Simulation summary

r2SCAN+rVV10 predicts that Nb2CTeSe (P321) has a formation energy per atom of -0.76 eV per atom.

r²SCAN predicts that Ca2Cu3TaO6 (C2/m) has a formation energy per atom of -2.25 eV per atom.

r2SCAN+U gives MnTi6SnO16 (Cmm2) a formation energy per atom of -2.93 eV per atom.

r2SCAN+rVV10 gives actinium gallium nitride (Ac2GaN3) (Cmcm) a formation energy per atom of -0.88 eV per atom.

r²SCAN predicts that platinum hafnium nitride (Pt2Hf7N6) (P6_3/mmc) has a formation energy per atom of -1.65 eV per atom.

r2SCAN+rVV10 gives GeOsS (P2_12_12_1) a formation energy per atom of -0.33 eV per atom.

r²SCAN predicts that Ca6Mg20In3 intermetallic (R-3m) has a formation energy per atom of -0.16 eV per atom.

r²SCAN gives silver palladium chloride (Ag2PdCl4) (P4/ncc) a formation energy per atom of -0.64 eV per atom.

r2SCANh predicts that strontium tungsten nitride (Sr3WN4) (Pmn2_1) has a formation energy per atom of -1.11 eV per atom.

r²SCAN gives BPH (Cm) a formation energy per atom of -0.29 eV per atom.

r²SCAN predicts that samarium gold silicide (SmAu4Si2) (Cmmm) has a formation energy per atom of -0.51 eV per atom.

vdW-DF3-opt2 predicts that gallium molybdenum sulfide (Ga3Mo2S7) (P-6) has a formation energy per atom of -0.81 eV per atom.

HSE06 predicts that Na2LiGe3SeS5 (P-1) has a formation energy per atom of -0.78 eV per atom.

r2SCAN+U gives Mn2Si2O5(TeO3) (Cm) a formation energy per atom of -2.34 eV per atom.

r²SCAN predicts that neodymium actinium copper oxide (Nd3AcCu4O12) (Im-3) has a formation energy per atom of -2.21 eV per atom.

r²SCAN gives cobalt silicide (Co3Si) (Pmmm) a formation energy per atom of -0.23 eV per atom.

r²SCAN predicts that manganese iron germanide (Mn2FeGe) (F-43m) has a formation energy per atom of -0.05 eV per atom.

r²SCAN gives Na3AuGa4Si8O24 (P2) a formation energy per atom of -2.55 eV per atom.

r²SCAN predicts that In32Te15S31Cl2 (Cm) has a formation energy per atom of -0.65 eV per atom.

r²SCAN gives ZrTe (P-6m2) a formation energy per atom of -1.04 eV per atom.

r²SCAN predicts that Na2USiO6 (P2_1/m) has a formation energy per atom of -2.85 eV per atom.

r2SCAN+rVV10 predicts that AgCd2AlS4 (Pmn21) has a formation energy per atom of -0.84 eV per atom.

r2SCAN+rVV10 gives Sb2F3 (R3) a formation energy per atom of -1.75 eV per atom.

r²SCAN gives B23C18N23 (Cm) a formation energy per atom of -0.96 eV per atom.

r2SCAN+rVV10 predicts that K2Ba5Pt4Zn4C12 (P-3m1) has a formation energy per atom of -0.37 eV per atom.

rev-vdW-DF2 predicts that HAsO3 (C2/c) has a formation energy per atom of -1.12 eV per atom.

r²SCAN gives ZrNbMn2FeSi (Cmc21) a formation energy per atom of -0.36 eV per atom.

r²SCAN gives perovskite NdNiO3 (Pnma) a formation energy per atom of -2.46 eV per atom.

r²SCAN gives yttrium cobalt phosphide (Y2CoP) (P6_3/mmc) a formation energy per atom of -0.83 eV per atom.

r²SCAN gives V2W3O12 (Cmm2) a formation energy per atom of -2.35 eV per atom.

r²SCAN gives Nb10ZnAl4 intermetallic (P4_2/mnm) a formation energy per atom of -0.32 eV per atom.

r²SCAN gives Ni2GaSi3 (Pn-3m) a formation energy per atom of -0.37 eV per atom.